DFT results

diamond cubic Si [Fd$\bar{3}$m, #227], F interstitial next to substitutional S ($\mathrm{F_{i}}$–$\mathrm{S_{Si}}$), charge 0, spin 1/2, about Cs symmetry, nucleus: Si with 4 Si at 2.36 to 2.37 Å, 8.06 Å from the atom with the most spin
functional: HSE
remark: probably depends on the cell's size; sensitive to the k-mesh; the isotropic part lacks core polarization
principal ²⁹Si hyperfine value (smallest in size): -19.5 MHz
principal ²⁹Si hyperfine value (middle in size): -19.6 MHz
principal ²⁹Si hyperfine value (largest in size): -20.4 MHz

beta-Si3N4 [P63/m], Ag on Si's site, charge +1, spin 2, about Cs symmetry, nucleus: Si with 4 N at 1.71 to 1.74 Å, 4.14 Å from the atom with the most spin, mean of 2 alike
functional: HSE
remark: the ground state is unsure; the isotropic part lacks core polarization
principal ²⁹Si hyperfine value (smallest in size): 4.69 MHz
principal ²⁹Si hyperfine value (middle in size): 5.39 MHz
principal ²⁹Si hyperfine value (largest in size): 5.74 MHz

hafnon (HfSiO$_4$), Hf-site Ti next to Si-site Al (TiHf–AlSi), charge 0, spin 1/2, about Cs symmetry, nucleus: Si with 4 O at 1.61 to 1.64 Å, 3.88 Å from the atom with the most spin
functional: HSE
remark: the isotropic part lacks core polarization
principal ²⁹Si hyperfine value (smallest in size): 0.81 MHz
principal ²⁹Si hyperfine value (middle in size): 1.42 MHz
principal ²⁹Si hyperfine value (largest in size): 1.52 MHz

zinc-blende SiGe [F-43m], interstitial Mn, an ordered alloy, charge +2, spin 5/2, about Td symmetry, nucleus: Si with 4 Ge at 2.40 Å, 6.07 Å from the atom with the most spin, mean of 12 alike
functional: HSE
remark: the isotropic part lacks core polarization
principal ²⁹Si hyperfine value (smallest in size): -0.17 MHz
principal ²⁹Si hyperfine value (middle in size): -0.18 MHz
principal ²⁹Si hyperfine value (largest in size): -0.66 MHz

4H-SiC, C-site O next to a C antisite on the Si site (OC–CSi), 4H polytype, charge +1, spin 1/2, on the hexagonal site of C and the quasi-cubic site of Si, about Cs symmetry, nucleus: Si with 4 C at 1.88 to 1.91 Å, 2.68 Å from the atom with the most spin
functional: HSE
remark: the isotropic part lacks core polarization
principal ²⁹Si hyperfine value (smallest in size): -53.4 MHz
principal ²⁹Si hyperfine value (middle in size): -54.7 MHz
principal ²⁹Si hyperfine value (largest in size): -66.5 MHz

sinoite (Si$_2$N$_2$O), O antisite on the N site next to Si-site B (ON–BSi), charge -1, spin 1/2, about C1 symmetry, nucleus: Si with 1 O at 1.61 Å and 3 N at 1.73 to 1.74 Å, 2.74 Å from the atom with the most spin
functional: HSE
remark: this charge is never the stable one; the isotropic part lacks core polarization
principal ²⁹Si hyperfine value (smallest in size): -19.9 MHz
principal ²⁹Si hyperfine value (middle in size): -20.0 MHz
principal ²⁹Si hyperfine value (largest in size): -22.6 MHz

alpha-quartz SiO$_2$, Si-site Pb (PbSi), charge -1, spin 1/2, about C1 symmetry, nucleus: Si with 4 O at 1.57 to 1.63 Å, 3.39 Å from the atom with the most spin
functional: HSE
remark: the isotropic part lacks core polarization
principal ²⁹Si hyperfine value (smallest in size): -12.3 MHz
principal ²⁹Si hyperfine value (middle in size): -12.5 MHz
principal ²⁹Si hyperfine value (largest in size): -16.3 MHz

m-HfO$_2$, Hf-site Si next to Hf-site Si (SiHf–SiHf), charge -1, spin 1/2, about C1 symmetry, nucleus: Si with 4 O at 1.66 to 1.72 Å, part of the defect, 3.97 Å from the atom with the most spin
functional: HSE
remark: this charge is never the stable one; the isotropic part lacks core polarization
principal ²⁹Si hyperfine value (smallest in size): -4.00 MHz
principal ²⁹Si hyperfine value (middle in size): -4.68 MHz
principal ²⁹Si hyperfine value (largest in size): -4.93 MHz